- AlRh2La2Si (#99): PET-OMat-S (machine-learned potential) compression modulus 61 GPa
- Ga2NiCuCa (#119): HSE lowest optical phonon frequency at Γ (imaginary shown as negative) 39.88 cm^-1
- SnRuMn2Sc2 (#12): HISS magnetic moment 1.29 μB per atom
- ordered Na0.5Cs0.5LaTe2 (#10): GGA-PBEsol directional harmonic mean hole mass ⟨1/mh*⟩⁻¹ 0.457 m₀, Voigt–Reuss–Hill shear modulus 13.37 GPa, VRH-averaged elastic modulus E 34.40 GPa, Poisson's ratio (Voigt–Reuss–Hill average) 0.287, polycrystalline longitudinal sound velocity 2.973 km s⁻¹
- ZrSrF6 (#67): r²SCAN mean electronic dielectric constant ε∞ 2.393, static refractive index n(0) averaged over directions 1.547
- Hg3ZnSe4 (R3m), +1% biaxial strain in the (11-20) plane: GGA-PBEsol lowest optical phonon frequency at Γ (imaginary shown as negative) 20.79 cm^-1
- ScBi3S3Te3 (#6): r2SCAN+D3(BJ) formation energy -0.77 eV atom⁻¹
- ordered Cd0.25Mg0.75Te (#25): PBEsol+D3(BJ) total (electronic + ionic) dielectric constant 8.4
- In2CuAsS2 (#119): PET-OMAD-S (machine-learned potential) compression modulus 64 GPa
- KTe (#55): SG4 lowest optical phonon frequency at Γ (imaginary shown as negative) 14.68 cm^-1
- CdPb3Se2Te2 (#160): r²SCAN V/N 39.2 Å³ per atom
- MgZn2SeTe2 (P3m1), +2.4% uniaxial strain along [0001]: HSE calculated VBM–CBM gap 1.44 eV